Calculations on Ga2ZnMgSc4 (space group R-3m, No. 166) with DFT-r2SCAN yield a states at the Fermi level of 0.65 per eV per atom. Calculations on AuPd6Mn5 (space group Immm, No. 71) with DFT-r2SCAN yield a mean Bader basin volume (Mn) of 11.3 Å³, a mean Bader basin volume (Pd) of 17.4 Å³ and a mean Bader basin volume (Au) of 18.7 Å³. With DFT-r2SCAN, we obtain for PtVNb6 (space group Pm-3, No. 200) a net moment of 0.21 μB per atom. With DFT-r2SCAN, we obtain for CuPd3La2Sb4 (space group P-4m2, No. 115) a colour CIELAB (L*) of 76, a colour CIELAB (a*) of -1, a colour CIELAB (b*) of 0.00 and a colour CIELAB (C*) of 1.